DFT results

Compound	Symmetry	System	Method	Remark	Result
monoclinic Hg2Zn3Se3Te2	#8	-	r2SCAN+D3(BJ)-ATM	doubtful: it includes the strain energy of another functional's geometry	E_form -0.49 eV atom⁻¹
tetragonal Fe4Co3	#139	-	r2SCAN	-	E_form -0.21 eV atom⁻¹
HfNbSn2S8	-	neutral hafnium antisite on the tin site (site 1 of 2) in a sheet, 36-site supercell, all Δμ = 0 relative to the elemental phases	HSE06	doubtful: it includes the strain energy of another functional's geometry	defect formation enthalpy ΔH_f -3.85 eV
CdI2-type SnSe2	-	substitutional zinc impurity at the tin site, 1-in-9 replacement	rev-vdW-DF2	-	substitution energy 1.13 eV
rhombohedral Os5Ru4As6	#146	-	HSE06	-	calculated VBM–CBM gap 0.00 eV
stannite-type Cu2HgSnSe4	-	substitutional beryllium impurity at the tin site, 1-in-4 replacement	LDA	-	total spin magnetic moment of the cell 0.001 μ_B; highest spin moment of any atom 0.000 μ_B
(100)-oriented monoclinic Fe4Pt2Pd2Ni surface	#12	t_film = 21.5 Å	r2SCAN	-	specific surface energy 2.04 J/m^2
NaSe	P63/mmc	(11-20) surface, 7.0 Å film	PBEsol	-	E_vac − E_VBM 4.17 eV
(100)-oriented monoclinic Ta4In surface	#12	t_film = 6.8 Å	r2SCAN+SOC	doubtful: it includes the strain energy of another functional's geometry	specific surface energy 3.62 J/m^2
(110)-oriented cubic Ti3In surface	#225	t_film = 4.6 Å	PBEsol+DMFT	-	largest long-lived d-shell local moment in the paramagnetic state 0.547 μ_B; maximum instantaneous local moment of a d shell 1.772 μ_B
Zr2Sn	Pnma	(001) surface, 13.7 Å film	PBEsol	-	calculated VBM–CBM gap 0.00 eV
tetragonal NbMo2Pt	#131	substitutional iron impurity at the molybdenum site, 1-in-16 replacement	HSE06	-	N(E) within ~0.4 eV of E_F 0.759 states/eV per atom; degree of spin polarisation around E_F -0.30 %; total spin magnetic moment of the cell 1.856 μ_B; highest spin moment of any atom 3.358 μ_B
tetragonal Sc8Sn3Bi	#107	-	MACE-MPA-0 (machine-learned potential)	-	E_form -0.56 eV atom⁻¹
trigonal Hf3Zr2Se7Te3	#156	-	MS-B86bl	-	N(E) within ~0.4 eV of E_F 0.218 states/eV per atom
YTaGe	P4/nmm	(100) surface, 10.0 Å film	LDA	doubtful: it includes the strain energy of another functional's geometry	specific surface energy 2.04 J/m^2
TaCo2	Fd-3m	Sc substituting for Ta, 1 in 8	r2SCAN	-	N(E) within ~0.4 eV of E_F 0.977 states/eV per atom; degree of spin polarisation around E_F -0.47 %; highest spin moment of any atom 1.488 μ_B